Simulation summary

crystal & case & method & remark & result \\
\hline
the reaction SiCl2I2* → SiCl2I* + I* on Si-terminated C49-TiSi2(021) (axes a < c < b) & - & rev-vdW-DF2 & this method missed its lab check & energy barrier for the surface reaction from the adsorbed initial state 0.01 eV; transition-state energy relative to the gas-phase reactant -0.61 eV \\
the reaction CH2C* → CHC* + H* on Si-terminated tetragonal WSi2(112) & - & r²SCAN+rVV10//rev-vdW-DF2 & the same calculation in rev-vdW-DF2 missed its lab check; the surface itself rearranges & energy barrier for the surface reaction from the adsorbed initial state 1.07 eV \\
Ti(HI)NI$_3$* formation from Ti(NH)I$_4$* on N/Ti-terminated TiN(100) & - & r²SCAN+rVV10//rev-vdW-DF2 & the same calculation in rev-vdW-DF2 missed its lab check; a much lower path may exist; only an estimate, as no saddle converged & energy barrier for the surface reaction from the adsorbed initial state 4.33 eV \\
CH$_2$C(O)CHC(O)O* fragmentation step giving CH$_2$C(CH)O* + CO$_2$* on an Cu(111) slab & - & RPBE//rev-vdW-DF2 & - & energy barrier for the surface reaction from the adsorbed initial state 0.74 eV \\
the reaction CCHC(C)CH(C)O* → CCHC(C)CHO* + C* on Ru(10-11) & - & r²SCAN+rVV10//rev-vdW-DF2 & the same calculation in rev-vdW-DF2 missed its lab check & energy barrier for the surface reaction from the adsorbed initial state 0.50 eV \\
dissociation of adsorbed MoO$_2$(NH$_3$)Br$_2$ into adsorbed MoO$_2$(NH$_3$)Br and Br on Mo/N-terminated β-Mo$_2$N(001) & - & rev-vdW-DF2 & this method missed its lab check; further bonds break past the saddle & energy barrier for the surface reaction from the adsorbed initial state 0.48 eV \\
the reaction CH3CHCH* → CH3CCH* + H* on Ni/Si-terminated NiSi(111) & - & optB88-vdW//rev-vdW-DF2 & the same calculation in rev-vdW-DF2 missed its lab check & energy barrier for the surface reaction from the adsorbed initial state 1.38 eV \\
the reaction Co(PF3)2* → Co(PF3)* + PF3* on Si-terminated CoSi2(111) & - & RPBE//rev-vdW-DF2 & - & energy barrier for the surface reaction from the adsorbed initial state 0.76 eV \\
HCO(ads) → CO(ads) + H(ads) on IrAl(110) with mixed Al/Ir termination & - & optB88-vdW//rev-vdW-DF2 & the same calculation in rev-vdW-DF2 missed its lab check & energy barrier for the surface reaction from the adsorbed initial state 0.87 eV \\
H-transfer step from adsorbed CNH to the Ir(111) surface, CNH* → CN* + H* & - & optB88-vdW//rev-vdW-DF2 & the same calculation in rev-vdW-DF2 missed its lab check & energy barrier for the surface reaction from the adsorbed initial state 1.38 eV \\
surface reaction Rh(hfac)(CO)(ads) → Rh(CO)(ads) + hfac(ads) on Rh(111) & hfac: hexafluoroacetylacetonate & r²SCAN+rVV10//rev-vdW-DF2 & the same calculation in rev-vdW-DF2 missed its lab check; the slab's lower magnetic state isn't used & energy barrier for the surface reaction from the adsorbed initial state 0.60 eV \\
TaCl$_3$(ads) → TaCl$_2$(ads) + Cl(ads) on Al-terminated Al$_3$Ta(110) & - & optB88-vdW//rev-vdW-DF2 & the same calculation in rev-vdW-DF2 missed its lab check & energy barrier for the surface reaction from the adsorbed initial state 0.34 eV; transition-state energy relative to the gas-phase reactant -3.57 eV \\
breakdown of surface-bound Al(CH$_3$)$_3$ to adsorbed Al(CH$_3$)$_2$ and CH$_3$ fragments on Al-terminated θ-CuAl$_2$(001) already covered by 1.6 × 10¹⁴ acac ligands/cm² & 1.83 nm² cell, acac: acetylacetonate & rev-vdW-DF2 & this method missed its lab check on clean surfaces' barriers; the surface itself rearranges & energy barrier for the surface reaction from the adsorbed initial state 0.35 eV \\
bond scission in adsorbed SiHSiH to give 2 SiH* on Mo(321) & - & rev-vdW-DF2 & this method missed its lab check & energy barrier for the surface reaction from the adsorbed initial state 0.44 eV \\
reaction SiCl$_2$N(CH$_3$)$_2$* → N(CH$_3$)$_2$* + SiCl$_2$* on Ni-terminated δ-Ni$_2$Si(100) (axes b < a < c) & - & RPBE//rev-vdW-DF2 & - & energy barrier for the surface reaction from the adsorbed initial state 1.30 eV \\
decomposition of surface-bound CO$_2$ to CO* and O* on Ru/Si-terminated CsCl-type RuSi (110) & - & RPBE//rev-vdW-DF2 & - & energy barrier for the surface reaction from the adsorbed initial state 0.81 eV; transition-state energy relative to the gas-phase reactant 0.89 eV \\